vdW heterojunction of 1L CdBr₂ on 1L InSe with antiparallel AbbA-AcB stacking order, sites lettered from the bottom, anions in capitals, strained to a common lattice | r²SCAN+rVV10 (remark: not checked against measurements) | total energy minus that of the AbbA BaC structure 71.53 meV per unit cell | distance from the top atomic plane of the lower layer to the bottom atomic plane of the upper layer 3.877 Å | electrostatic potential step Δφ across the slab (vacuum above minus below) 21.1 mV
Co(CH₂CHCH₂)(CO)₃* → Co(CH₂CHCH)(CO)₃* + H* on Si-precovered Co/Si-terminated CoSi(100) (14.1 Si/nm²), 1.56 nm² cell | rev-vdW-DF2 (remark: the surface itself rearranges) | C-H separation at the saddle point for the dissociating bond 1.42 Å | magnitude of the imaginary frequency at the transition state in the rigid-slab approximation 613 cm-1 | total net Bader charge of the adsorbed species in the TS geometry -1.16 e
the reactant complex of the gas-phase ligand exchange WOF4 + AlH(CH3)2 → WH(O)F3 + Al(CH3)2F, singlet | ωB97X-D3(BJ) | ΔS(298 K, 1 bar) relative to separated reactants -172.6 J/(mol K) | r(W–Al) for the extra bond linking the two reactants 2.85 Å | Mayer bond order of the additional W–Al bond between the two reactants 0.20 | r(O–Al) for the extra bond linking the two reactants 1.86 Å | Mayer bond order of the additional O–Al bond between the two reactants 0.60 | sum of Hirshfeld charges on the atoms of the first reactant -0.11 e
a-SiO₂ slab with 4.1 surface OH per nm², tris(acetylacetonato)iridium adsorbed on a full inhibitor layer of (dimethylamino)trimethylsilane (bound by SiMe3(NMe2) + H* → SiC3H9* + C2H7N; 2.8 per nm²), 1.45 nm² cell | transition-state theory on ωB97M-V//r²SCAN+rVV10 (remark: not checked against measurements; crowded by its periodic images; one patch of a glass that a learned potential made; the slab has a lower form; with estimated vibrations) | Arrhenius activation energy for molecular desorption (250 °C) 0.89 eV | base-10 logarithm of the rate constant for desorption of the intact molecule in s⁻¹ at 150 °C 8.2 | base-10 logarithm of the rate constant for desorption of the intact molecule in s⁻¹ at 250 °C 10.3 | base-10 logarithm of the rate constant for desorption of the intact molecule in s⁻¹ at 350 °C 11.7
amorphous InGaZnO_x (In/Ga/Zn molar ratio 3/1/1), O atom (bonded to 3 In; 3.96 Å from the defect) at an O vacancy (charge +2; the missing O was bonded to 2 In and 1 Ga; nearest metals Ga at 1.9 Å, In at 2.2 Å, In at 2.2 Å, In at 3.4 Å and In at 3.8 Å) | r²SCAN (remark: such values missed their lab check; a learned potential made the glass; includes a lasting rearrangement of the glass) | ¹⁷O NMR quadrupolar coupling parameter C_Q -2.96 MHz | electric-field-gradient (EFG) asymmetry η 0.36
AlH3 adsorbed on W(110) | detailed balance with unit sticking on RPBE//rev-vdW-DF2 (remark: the same calculation in rev-vdW-DF2 missed its lab check on binding energies) | desorption rate constant at 200 °C, log10(k/s⁻¹) -15.6 | desorption rate constant at 300 °C, log10(k/s⁻¹) -10.1 | desorption rate constant at 400 °C, log10(k/s⁻¹) -6.3
AlMe2Cl adsorbed on fluorinated monoclinic ZrO2(001), with 7.5 bridging F per nm², coverage 0.93 per nm², intact | RPBE-D3//r²SCAN+rVV10 (remark: not checked against measurements) | adsorption energy with respect to 1/2 (AlMe2Cl)2(g) -0.97 eV
zinc blende ZnO with Cd on 16.7% of the cation sites, stress-free, one quasi-random Zn40Cd8O48 cell | r²SCAN+rVV10 | volume/cation 24.63 Å^3
TiSi₂(001) (Strukturbericht C54, clean surface), surface Si atom (bonded to Si and 4 Ti, and to O and Mo of the adsorbate; 0.1 Å below the adsorbate-free surface's top heavy atom) beside intact adsorbed MoO2Cl2, coverage 0.64 per nm² | r²SCAN+rVV10 (remark: the thin slab distorts; the surface is metastable, as it has a lower form; partly dissociated, with a bond stretched by over 18%; at best metastable, as a reacted form is lower) | d(Si–Si) 2.48 Å | shortest Si–Ti bond length 2.50 Å | maximum bond distance r_max(Si–Ti) 2.86 Å | Si–O(ads) bond length 1.75 Å | Si–Mo(ads) bond length 2.35 Å
aqueous cleavage of the Ge-F bond of [GeF5-F]²⁻ by water, 3 further explicit waters, in pure water, dissociative path | ωB97M-V/C-PCM//B3LYP-D4 (remark: this method missed its lab check; the change with temperature is unreliable; continuum solvation is poor at so high a charge) | per-bond log10 TST rate (rate in s⁻¹) in water alone at T = 80 °C -3.1 | per-bond log10 TST rate (rate in s⁻¹) in water alone at T = 160 °C -1.5
the gas-phase reaction AlBr3 + NH3 → AlBr2(NH2) + HBr | CCSD(T)//PBE0-D3(BJ) (remark: not checked against measurements) | reaction enthalpy at 298 K 50.0 kJ mol⁻¹
low-density amorphous structure of InGaZnO₄ at 5.53 grams per cubic centimetre, Zn atom (neighbours O at 1.84 and 1.86 Å; nearest metal Ga at 2.56 Å; 1.8 Å from the defect) at an O vacancy (charge +1; the missing O was bonded to 2 Ga and 2 Zn; nearest metals Zn at 1.8 Å, Ga at 2.1 Å, Ga at 2.4 Å, Zn at 2.6 Å and Ga at 3.1 Å) | LAK on r²SCAN geometries (remark: not checked against measurements; a learned potential made the glass; the isotropic part lacks core polarization; this form is never the stable one in HSE06) | ⁶⁷Zn isotropic hyperfine parameter A_iso 177 MHz | smallest-magnitude principal value of the ⁶⁷Zn hyperfine tensor 159 MHz | principal value of A(⁶⁷Zn) with the second-largest magnitude 171 MHz | ⁶⁷Zn HFC tensor principal value of greatest magnitude 199 MHz